DFT results

## ordered Mg₀.₅Hg₀.₅S (#160)
PBEsol+D3(BJ) results
hole conductivity effective mass (directional harmonic mean): 0.281 m_0
Voigt–Reuss–Hill shear modulus: 13.71 GPa
VRH Young's modulus: 38.37 GPa
c11: 90.71 GPa
c12: 57.83 GPa

## In3Te (R-3m)
LAK results
formation energy per atom: -0.19 eV atom⁻¹

## HgCd4S2Te3 (R3m)
HSE06 hybrid DFT results
calculated direct gap E_g,dir: 0.457 eV

## Sc6CoNi3Zn2 (I4mm), +1.6% biaxial strain in the (001) plane
r2SCAN meta-GGA results
V/N: 16.7 Å3/atom

## Cu₂TeBr₆ (#148), uniaxially strained by +1.2% along [11̄00]
HSE06+D3 results
remark: doubtful: the cell may not be fully relaxed
uniaxial stress σ (positive in tension): 0.520 GPa

## Mo₂NbTiO₆ (#146)
r2SCAN meta-GGA results
V/N: 11.1 Å3/atom

## germylene (#96)
r2SCAN+rVV10 results
remark: without LO-TO splitting
highest Γ-point phonon frequency: 1720 cm^-1

## Nb4CN (P-3m1)
BEEF-vdW results
formation energy per atom: -0.66 eV atom⁻¹

## YLa₂Mg (#99), under biaxial strain of +1.6% in the (001) plane
DFT (PBEsol) results
N(E) within ~0.2 eV of E_F: 1.266 states/eV per atom
average Fermi velocity: 2.830 10⁵ m/s
elastic strain energy: 1.213 meV per atom
average of the two in-plane principal stresses (tension taken as positive): 0.445 GPa

## Zn₇CdSe₂Te₆ (#25), under biaxial strain of -1.6% in the (010) plane
optB88-vdW results
calculated VBM–CBM gap: 0.96 eV

## Ba₄P₂ClBr (#10)
WC results
remark: doubtful
electron effective mass m*: 0.48 m_0

## W₃Mg₂O₈ (#186)
r2SCAN meta-GGA results
remark: doubtful: the cells may differ in a second way, such as a distortion that only some of them made, so their differences needn't come from the stated change; without LO-TO splitting
highest Γ-point phonon frequency: 855 cm^-1

## AgCa₂ (#140)
DFT (PBEsol) results
N(E) within ~0.2 eV of E_F: 0.771 states/eV per atom
Voigt–Reuss–Hill shear modulus: 13.52 GPa
VRH Young's modulus: 35.52 GPa
c11: 51.45 GPa
c12: 24.17 GPa
c13: 22.95 GPa

## CdInScSe₃ (#63)
DFT (PBEsol) results
V/N: 24.6 Å3/atom

## Cd₂MgSeTe₂ (#8), under an applied pressure of 2 GPa
r2SCAN meta-GGA results
remark: without LO-TO splitting
highest Γ-point phonon frequency: 300 cm^-1

## PbK₂SSe (#11)
DFT (PBEsol) results
formation energy per atom: -0.88 eV atom⁻¹